Computed values

According to r2SCAN, Li15Au17 [Fm-3m, #225] has a ΔEf of -0.50 eV atom⁻¹.
At the r²SCAN+U level, Tl2Cr3O12 [C2/c, #15] shows a ΔEf of -1.30 eV atom⁻¹.
According to r2SCAN, Ra3Ta4O12 [Im-3m, #229] has a ΔEf of -3.10 eV atom⁻¹.
According to r2SCAN, Nb2O5 [C2/m] has a ΔEf of -2.85 eV atom⁻¹. Experimentally, Nb2O5 (phase not stated) has a formation enthalpy of -1905 kJ/mol (298 K).
According to r²SCAN+rVV10, Mg10ZnO10(OH)F [R3m] has a ΔEf of -2.85 eV atom⁻¹.
At the r²SCAN+rVV10 level, Sc2Se3 [R-3m, #166] shows a ΔEf of -1.91 eV atom⁻¹.
At the r²SCAN+rVV10 level, LiTi3S6 [P-3m1, #164] shows a ΔEf of -1.58 eV atom⁻¹.
According to r²SCANh, Zn7PtTa16O48 [C2/m, #12] (NM calculation) has a ΔEf of -2.75 eV atom⁻¹.
According to r2SCAN, TiPd12 [Im-3] has a ΔEf of -0.15 eV atom⁻¹.
At the r2SCAN level, CaY2C [R-3m, #166] shows a ΔEf of -0.22 eV atom⁻¹.
At the r2SCAN level, Ba2WRe2O12 [P-1, #2] shows a ΔEf of -2.42 eV atom⁻¹.
According to HSE06, TlAg3CdTiO6 [P-6c2, #188] has a ΔEf of -1.11 eV atom⁻¹.
According to r²SCANh, Be15Tl2Ge15P32 [P-4, #81] has a ΔEf of -0.30 eV atom⁻¹.
At the OFR2 level, CuZnTi4N3 [Cm] shows a ΔEf of -1.34 eV atom⁻¹.
According to optB86b-vdW, beta-SnSe [Cmcm, #63] has a ΔEf of -0.46 eV atom⁻¹. In experiments on it, the formation enthalpy is -94.5 kJ/mol (β, 298 K).
According to r²SCAN+rVV10, PtSnS [Pca21] has a ΔEf of -0.68 eV atom⁻¹.
At the r2SCAN level, Co2HfSi [Fm-3m] shows a ΔEf of -0.57 eV atom⁻¹.
According to r2SCAN, ZrTa2Si2C2 [R-3m] has a ΔEf of -0.52 eV atom⁻¹.
At the r2SCAN level, Cd2TeS [R3m] shows a ΔEf of -0.64 eV atom⁻¹.
At the r2SCAN level, BaYGe [I4/mmm] shows a ΔEf of -0.67 eV atom⁻¹.
At the r²SCAN+rVV10 level, BAsO3 [R3, #146] shows a ΔEf of -1.86 eV atom⁻¹.
At the r2SCAN level, La7Mg [Fm-3m] shows a ΔEf of -0.02 eV atom⁻¹.
At the r2SCAN level, β-ZnP2 [P21/c] shows a ΔEf of -0.33 eV atom⁻¹. In experiments on ZnP2 (phase not stated), the formation enthalpy is -101.7 kJ/mol, or -0.3513 eV/atom (298 K, relative to white phosphorus).
At the r²SCAN+rVV10 level, CsAgZn12Al2 [P321] shows a ΔEf of 0.00 eV atom⁻¹.
At the HSE06+D3 level, Hg2SO3F4 [P21, #4] shows a ΔEf of -1.40 eV atom⁻¹.
At the HSE06 level, orthorhombic GeS shows a ΔEf of -0.24 eV atom⁻¹. When GeS (Pnma) is measured, the formation enthalpy is -69 kJ/mol (orthorhombic).
According to r2SCAN, CsRu6Al4As2 [P4/mmm] has a ΔEf of -0.52 eV atom⁻¹.
At the r2SCAN level, Ti9O2N8 [P-1] shows a ΔEf of -2.11 eV atom⁻¹.
According to r2SCAN, Re3Pt9B4 [P-62m, #189] has a ΔEf of -0.10 eV atom⁻¹.
According to r²SCAN+rVV10, Ti2SnO6 [I41/amd] has a ΔEf of -2.84 eV atom⁻¹.
According to r2SCAN, TiMo5HTe8 [P31, #144] has a ΔEf of -0.36 eV atom⁻¹.
At the r2SCAN level, La2Ac2AlN3 [I4mm] shows a ΔEf of -1.15 eV atom⁻¹.